Computed values

## OH-terminated α-cristobalite SiO2(101) bearing 4.9 single Si–OH groups per square nanometer, O atom (in C2H3Cl2HfO2; bonded to C and Hf; one of 2 alike) of the adsorbed product of the step O-HfCl3* + AcOH → O-HfCl2(OAc)* + HCl (earlier: HfCl4 binds at O-H and loses Cl as HCl), adsorbed at a surface density of 0.61 × 10¹⁴ per cm²
r2SCAN on r2SCAN+rVV10 geometries results
remark: the product may have lower forms
O Bader charge (ground state): -1.23 e
Bader charge of O with the core hole (hole charge included): -0.70 e
extra electrons in the adsorbate's Bader volumes with the core hole relative to the ground state (overestimate of charge transfer): 0.14
highest minus lowest initial-state O 1s core-level shift (CLS) among like atoms: 0.24 eV

## surface-hydroxylated m-HfO2(-111) (2.3 OH_t and 2.3 OH_br per nm²), O atom (in C4FeO4; bonded to C, and to Hf of the surface; one of 2 alike) of the adsorbed product of the step Fe(CO)5 → Fe(CO)4* + CO, adsorbed at a surface density of 0.76 × 10¹⁴ per cm²
r2SCAN on r2SCAN+rVV10 geometries results
remark: the product may have lower forms; less sure, as electrons probably drifted into a level that the hole pulls down
Bader charge of O with the core hole (hole charge included): -0.74 e
extra electrons in the adsorbate's Bader volumes with the core hole relative to the ground state (overestimate of charge transfer): 0.17

## monoclinic zirconia (space group P2_1/c), gallium incorporated on the zirconium sublattice adjacent to germanium incorporated on the zirconium sublattice, charge -3, atom: O with 1 Ga at 1.93 Å and 2 Zr at 2.13 to 2.16 Å, 1.9 Å from the defect
r²SCAN results
net Bader charge on O in the ground state: -1.29 e
O Bader charge variation ΔQ with respect to the perfect lattice: 0.07 e